{"formula": "4H-carborundum", "case": "Si vacancy neighboring a C-on-Si antisite (V_Si–C_Si), hexagonal and quasi-cubic Si sites, net spin 0 μB at charge 0 and 1 μB at charge -1, metastable configuration at charge -1", "xc": "HISS", "remark": "the spin is unsure; may be a broken-symmetry spin state; such values missed their lab check", "Franck–Condon relaxation energy in charge state 0 after a vertical transition from charge state -1 [eV]": 0.44, "mean number of phonons emitted (Huang–Rhys factor) on relaxing in charge state 0 from the charge -1 geometry": 6.8, "effective vibrational energy ħΩ of the charge 0 state along the 0/-1 configuration coordinate [meV]": 59, "Franck–Condon relaxation energy in charge state -1 after a vertical transition from charge state 0 [eV]": 0.40, "mean number of phonons emitted (Huang–Rhys factor) on relaxing in charge state -1 from the charge 0 geometry": 6.1, "effective vibrational energy ħΩ of the charge -1 state along the 0/-1 configuration coordinate [meV]": 57}